According to MS1, rhombohedral cadmium bromide (space group R-3m) has a theoretical energy band gap of 3.53 eV.
At the r2SCAN meta-GGA level, RuO2 (space group P42/mnm) (+2.25% shear strain between [100] and [001]) shows a theoretical energy band gap of 0.00 eV. In experiments on unstrained RuO2 (rutile, P42/mnm), the band gap is 0 eV (metallic, no gap).
At the DFT-LDA level, V2CuGa (space group Pmmm) shows a theoretical energy band gap of 0.00 eV.
At the HSE06 hybrid DFT level, tetragonal Cu2Nb3 (space group I4/mmm) shows a theoretical energy band gap of 0.00 eV.
According to DD-RSH-CAM, orthorhombic calcium stannate (space group Imma) has a theoretical energy band gap of 5.11 eV. In experiments on CaSnO3 (orthorhombic perovskite, Pnma), the band gap is 4.4 eV.
At the HSE06 hybrid DFT level, tetragonal RhZrLu2 (space group P4/mmm) shows a theoretical energy band gap of 0.00 eV.
According to HISS, Ca2Co2CSi (space group C2/m) has a theoretical energy band gap of 0.00 eV.
According to HSE06 hybrid DFT, TaTiSi2C4 (space group P3m1) has a theoretical energy band gap of 0.00 eV.
At the r2SCAN-L level, monoclinic PbCa2SrTe2Se2 (space group P2/m) shows a theoretical energy band gap of 2.37 eV.
According to HSE12, tetragonal Pd2SrSiAs (space group I4mm) has a theoretical energy band gap of 0.00 eV.
At the GW (G0W0@r2SCAN) level, SrO (space group P63/mmc) shows a theoretical energy band gap of 4.61 eV. When SrO (phase not stated) is measured, the band gap is 5.7 eV (indirect, approximate).
At the HSE06+D3 level, triclinic Zr2HfSe3S3 (space group P1) shows a theoretical energy band gap of 1.41 eV.